DFT results

crystal	space group	case	theory	ideal tensile strength along the c axis [GPa]	strain at ultimate tensile strength (UTS) [%]
C3Re2ScW	P3m1	along: 0 0 1	DFT (r2SCAN)	53.9	13